When a Ga atom (with a share of the trapped electrons; neighbours O at 1.84, 1.85 and 1.92 Å; nearest metal Ga at 2.51 Å; 1.55 Å from the defect) at an O vacancy (charge 0; the missing O was bonded to 1 In and 3 Ga; nearest metals Ga at 1.4 Å, Ga at 1.5 Å, Ga at 2.4 Å, In at 2.4 Å and Ga at 3.2 Å) in a-In–Ga–Zn–O with cation ratio In:Ga:Zn = 1:3:2 is calculated with DFT-r2SCAN (remark: such values missed their lab check; a learned potential made the glass), the quadrupole coupling C_Q of ⁷¹Ga is 15.5 MHz and the field-gradient asymmetry η is 0.14.
We ran DFT-r2SCAN on a Ga atom (bonded to 4 O at 1.80 to 1.90 Å) in amorphous InGaZnO4 of low density (5.24 g/cm³) (defect-free, quenched sample 3) (remark: such values missed their lab check; a learned potential made the glass) and found that its quadrupole coupling C_Q of ⁷¹Ga is 19.3 MHz and its field-gradient asymmetry η is 0.65.
We ran HSE06 on r²SCAN geometries on a Ga atom (bonded to 5 O; 3.19 Å from the defect) at interstitial H (charge -1; as H on metal; nearest metals In at 1.9 Å, In at 2.0 Å, Ga at 3.2 Å, Ga at 3.3 Å and In at 3.3 Å) in a-In–Ga–Zn–O with cation ratio In:Ga:Zn = 2:1:1 (remark: such values missed their lab check; a learned potential made the glass; usually not the lowest form at this charge) and found that its quadrupole coupling C_Q of ⁷¹Ga is 9.3 MHz.
We ran DFT-r2SCAN on a Ga atom (bonded to 5 O; to 4 O without the defect; 3.53 Å from the defect) at an O vacancy holding one H (charge +1; as H on metal; the missing O was bonded to 3 In and 1 Ga; nearest metals In at 2.0 Å, In at 2.2 Å, In at 2.3 Å, Ga at 2.9 Å and In at 3.7 Å) in a-InGaO (In:Ga = 3:1) (remark: such values missed their lab check; a learned potential made the glass) and found that its quadrupole coupling C_Q of ⁷¹Ga is -31.3 MHz and its field-gradient asymmetry η is 0.35.
When a Ga atom (bonded to 4 O; 3.97 Å from the defect) at an O vacancy (charge 0; the missing O was bonded to 2 Ga and 1 Zn; nearest metals Ga at 1.5 Å, Ga at 1.8 Å, Ga at 3.2 Å, Zn at 3.3 Å and Zn at 3.4 Å) in a-In–Ga–Zn–O with cation ratio In:Ga:Zn = 1:1:2 is calculated with HSE06 on r²SCAN geometries (remark: such values missed their lab check; a learned potential made the glass; includes a lasting rearrangement of the glass), the quadrupole coupling C_Q of ⁷¹Ga is -26.4 MHz.
When a Ga atom (bonded to 4 O at 1.84 to 1.89 Å) in a-In–Ga–Zn–O with cation ratio In:Ga:Zn = 1:2:1 (defect-free, melt-quenched sample 4) is calculated with LAK on r²SCAN geometries (remark: such values missed their lab check; a learned potential made the glass), the quadrupole coupling C_Q of ⁷¹Ga is -16.7 MHz.
When a Ga atom (bonded to 4 O at 1.83 to 1.93 Å) in a-InGaO (In:Ga = 1:5) (defect-free, melt-quenched sample 2) is calculated with r²SCAN with semicore states (remark: such values missed their lab check; a learned potential made the glass), the quadrupole coupling C_Q of ⁷¹Ga is 14.4 MHz.
When a Ga atom (bonded to 4 O and 1 H; to 5 O without the defect; 1.92 Å from the defect) at interstitial H (charge -1; as H on metal; nearest metals Ga at 1.5 Å, Ga at 1.9 Å, Ga at 3.1 Å, Ga at 3.6 Å and In at 3.8 Å) in a-In–Ga–Zn–O with cation ratio In:Ga:Zn = 2:3:1 is calculated with LAK on r²SCAN geometries (remark: such values missed their lab check; a learned potential made the glass; usually not the lowest form at this charge; includes a lasting rearrangement of the glass), the quadrupole coupling C_Q of ⁷¹Ga is -26.5 MHz.